First-principles data

[HSE06+D3] C10F8 (P21/c): lattice constant a = 9.192 Å, unit-cell parameter b = 6.156 Å, lattice parameter c = 8.877 Å, crystallographic density D_x = 2.020 g/cm3, ⟨d_NN⟩ = 1.341 Å, conventional-cell β = 117.0 deg
[r2SCAN] Sn2CoCu4Ag (Pmm2), (010) biaxial strain, ε = -1%: lattice constant a = 4.267 Å, unit-cell parameter b = 5.800 Å, lattice parameter c = 4.826 Å, crystallographic density D_x = 9.154 g/cm3, ⟨d_NN⟩ = 2.648 Å, shortest center-to-vertex distance in the Sn coordination polyhedron = 2.668 Å